Computed values

At the r2SCAN meta-GGA level, Ho4Rh7Ge6 (space group Im-3m) shows a Ho 5d partial density of states at the Fermi level per eV per Ho atom of 0.54, a Rh 4d partial density of states at the Fermi level per eV per Rh atom of 0.47, a Ge 4s partial density of states at the Fermi level per eV per Ge atom of 0.032 and a Ge 4p partial density of states at the Fermi level per eV per Ge atom of 0.34.

According to r2SCAN meta-GGA, ZrRhSi3 (space group #65) has a mean atoms-in-molecules (AIM) basin volume for Zr of 14.6 Å^3, a mean atoms-in-molecules (AIM) basin volume for Rh of 21.5 Å^3 and a mean atoms-in-molecules (AIM) basin volume for Si of 15.1 Å^3.

At the r2SCAN+rVV10 level, OsF5 (space group #14) shows a ΔH_f of -1.9 eV per atom.

At the r2SCAN meta-GGA level, Sc6Mg2Fe (space group #38) shows a magnetic moment of 0.0 μB/atom.